{"formula": "Al4InP2Sb3", "sg": "Imm2, orthorhombic", "xc": "WC", "hole mass (harmonic mean over directions) [m_e]": 0.194}
{"formula": "cesium tetrachloromanganate(II)", "sg": "I4/mmm, tetragonal", "measured": "ordered moment 4.9 μB (α (low-temperature, K2NiF4 type), for Mn, 4.2 K, neutron diffraction)", "xc": "LMBJ", "remark": "not the ground state", "hole mass (harmonic mean over directions) [m_e]": 0.881, "largest spin moment on one atom [μB]": 4.515}
{"formula": "GeClBr", "sg": "C2/m, monoclinic", "case": "6 GPa", "xc": "GLLB-SC", "hole mass (harmonic mean over directions) [m_e]": 0.860}
{"formula": "titanium platinum nickel silicide Ti3Pt2NiSi3", "sg": "P3m1, trigonal", "case": "uniaxial strain ε = -2% along [11-20]", "xc": "LAK", "hole mass (harmonic mean over directions) [m_e]": 0.895}
{"formula": "FeN3O3Br", "sg": "P6_3mc, hexagonal", "case": "1 GPa", "xc": "LDA", "remark": "doubtful", "hole mass (harmonic mean over directions) [m_e]": 2.525}
{"formula": "α-tetrathiafulvalene (C6H4S4)", "sg": "P21/c", "xc": "PBEsol+D3(BJ)", "hole mass (harmonic mean over directions) [m_e]": 2.064}
{"formula": "zinc titanium bromide ZnTiBr6", "sg": "R-3, rhombohedral", "xc": "PBEsol", "hole mass (harmonic mean over directions) [m_e]": 0.585}
{"formula": "silver zirconium chloride Ag2ZrCl6", "sg": "R-3, rhombohedral", "xc": "rev-vdW-DF2", "remark": "doubtful", "hole mass (harmonic mean over directions) [m_e]": 2.013}
{"formula": "potassium yttrium sulfide KYS2", "sg": "P6_3/mmc, hexagonal", "xc": "r2SCAN", "hole mass (harmonic mean over directions) [m_e]": 0.724, "shear modulus (Hill average) [GPa]": 29.86, "Young's modulus (Hill average) [GPa]": 73.89, "elastic constant C11 [GPa]": 95.48, "elastic constant C12 [GPa]": 29.26}
{"formula": "Zr4Te3SeH4I4", "sg": "R3m, rhombohedral", "xc": "rVV10", "hole mass (harmonic mean over directions) [m_e]": 0.710}
{"formula": "SrSnSb2O8", "sg": "C2/m, monoclinic", "xc": "r²SCAN-L", "remark": "doubtful", "hole mass (harmonic mean over directions) [m_e]": 2.592}
{"formula": "Li4YSc3Te8", "sg": "C2/m", "xc": "optB88-vdW", "hole mass (harmonic mean over directions) [m_e]": 0.267}
{"formula": "Cu2AlBSe4", "sg": "Ama2, orthorhombic", "xc": "TASK", "hole mass (harmonic mean over directions) [m_e]": 0.395}
{"formula": "zirconium molybdate", "sg": "P-3m1, trigonal", "case": "uniaxial strain ε = +1% along [1-100]", "xc": "rev-vdW-DF2", "remark": "doubtful", "hole mass (harmonic mean over directions) [m_e]": 2.957}
{"formula": "SeO2Cl2", "sg": "Fdd2, orthorhombic", "case": "2 GPa", "xc": "BLYP+D3(BJ)", "remark": "doubtful: it relaxed to a cell whose proportions differ from the given one's by over 8%", "hole mass (harmonic mean over directions) [m_e]": 3.661}
{"formula": "calcium magnesium selenide CaMg5Se6", "sg": "C2/m, monoclinic", "xc": "GLLB-SC", "hole mass (harmonic mean over directions) [m_e]": 0.451}
{"formula": "ruthenium tetracarbonyl", "sg": "Ibam, orthorhombic", "xc": "LDA", "hole mass (harmonic mean over directions) [m_e]": 2.375}
{"formula": "SrZnSi2O6", "sg": "R-3, rhombohedral", "xc": "r2SCAN", "remark": "doubtful", "hole mass (harmonic mean over directions) [m_e]": 1.984}
{"formula": "Ga3Al2P3As2", "sg": "R3m, rhombohedral", "xc": "r2SCAN", "hole mass (harmonic mean over directions) [m_e]": 0.242}
{"formula": "Cs2LiNF6", "sg": "Fm-3m, cubic", "case": "6 GPa", "xc": "HSE06", "remark": "doubtful", "hole mass (harmonic mean over directions) [m_e]": 3.142}
{"formula": "magnesium mercury beryllium telluride MgHgBe2Te4", "sg": "R3m, rhombohedral", "xc": "r2SCAN", "hole mass (harmonic mean over directions) [m_e]": 0.290}
{"formula": "Pb3S2Te", "sg": "Immm", "xc": "r2SCAN", "hole mass (harmonic mean over directions) [m_e]": 0.127}
{"formula": "barium strontium titanium oxide BaSr2Ti3O9", "sg": "P-3m1, trigonal", "case": "uniaxial strain ε = +0.8% along [11-20]", "xc": "PBEsol", "remark": "doubtful", "hole mass (harmonic mean over directions) [m_e]": 1.128}
{"formula": "C14H8N2Se3", "sg": "Pca2_1, orthorhombic", "xc": "MS0", "hole mass (harmonic mean over directions) [m_e]": 4.392}